formula, space group, system, experiment, theory, electron affinity χ at the G_0W_0 level [eV], G0W0 ionization potential of the most stable surface [eV]
C, Fd-3m, (311) surface, "C (diamond, Fd-3m): electron affinity = -1.3 eV (single crystal, hydrogen-terminated surface, not bare), ionisation energy = 6.02 eV (298 K, photoelectric threshold)", "G0W0@r2SCAN, with the vacuum from r2SCAN", 1.80, 7.56